Computed values

Calculations on tetragonal CaThH₄ (space group P4/mmm) with r2SCAN yield a C_abs/V of a small sphere in water (400–700 nm) of 31 μm²/μm³ and a C_abs/V of a small sphere in water (700–1350 nm) of 22 μm²/μm³. Calculations on NiGe (space group P63/mmc) with r2SCAN yield a C_abs/V of a small sphere in water (400–700 nm) of 18 μm²/μm³ and a C_abs/V of a small sphere in water (700–1350 nm) of 5.9 μm²/μm³. Calculations on La2Mg6Ag (space group C2/m) with r2SCAN yield a C_abs/V of a small sphere in water (400–700 nm) of 22 μm²/μm³ and a C_abs/V of a small sphere in water (700–1350 nm) of 4.9 μm²/μm³. Calculations on YMg2Pd3 (space group P4/mmm) with r2SCAN yield a C_abs/V of a small sphere in water (400–700 nm) of 31 μm²/μm³ and a C_abs/V of a small sphere in water (700–1350 nm) of 4.5 μm²/μm³. Calculations on Mg4WRh5 (space group P4/mmm) with r2SCAN yield a C_abs/V of a small sphere in water (400–700 nm) of 19 μm²/μm³ and a C_abs/V of a small sphere in water (700–1350 nm) of 5.1 μm²/μm³. Calculations on Pd3AuAl2 (space group P21/m) with r2SCAN yield a C_abs/V of a small sphere in water (400–700 nm) of 23 μm²/μm³ and a C_abs/V of a small sphere in water (700–1350 nm) of 3.9 μm²/μm³. With r2SCAN, we obtain for tetragonal LaAu₂AlSn (space group P4/nmm) a C_abs/V of a small sphere in water (400–700 nm) of 17 μm²/μm³ and a C_abs/V of a small sphere in water (700–1350 nm) of 7.3 μm²/μm³. Calculations on rhombohedral LaPd₄CuIn₂ (space group R-3m) with r2SCAN yield a C_abs/V of a small sphere in water (400–700 nm) of 26 μm²/μm³ and a C_abs/V of a small sphere in water (700–1350 nm) of 4.0 μm²/μm³. With r2SCAN, we obtain for hexagonal Sc₃Zn₂In₃ (space group P-62m) a C_abs/V of a small sphere in water (400–700 nm) of 17 μm²/μm³ and a C_abs/V of a small sphere in water (700–1350 nm) of 5.1 μm²/μm³. Calculations on Ni3Ge (space group Pmmn) with r2SCAN yield a C_abs/V of a small sphere in water (400–700 nm) of 22 μm²/μm³ and a C_abs/V of a small sphere in water (700–1350 nm) of 5.0 μm²/μm³. Calculations on La4Pt3 (space group R-3c) with r2SCAN yield a C_abs/V of a small sphere in water (400–700 nm) of 23 μm²/μm³ and a C_abs/V of a small sphere in water (700–1350 nm) of 5.0 μm²/μm³. With r2SCAN, we obtain for MnNi2Au (space group P4/mmm) a C_abs/V of a small sphere in water (400–700 nm) of 12 μm²/μm³ and a C_abs/V of a small sphere in water (700–1350 nm) of 5.8 μm²/μm³.